Simulation summary

| crystal | symmetry | system | theory | result |
|---|---|---|---|---|
| MgCdZn2O4 | Pm | -1% uniaxial strain along [001] | DFT (LDA) | distance from cadmium to the furthest atom in its first coordination sphere 2.180 Å; average transverse strain 0.389 % |
| Cd2Hg2Cl3I5 | Pmm2 | +2% biaxial strain in the (001) plane | PBE+D3(BJ) | distance from cadmium to the furthest atom in its first coordination sphere 2.819 Å; relative change in the (001) interplanar spacing -3.911 % |
| Sn<sub>2</sub>CdZnO<sub>6</sub> | Cm, #8 | -1.5% uniaxial strain along [001] | DFT-PBE | distance from cadmium to the furthest atom in its first coordination sphere 2.349 Å |
| Cd3Mg4O7 | Imm2 | - | DFT-r2SCAN | distance from cadmium to the furthest atom in its first coordination sphere 2.221 Å |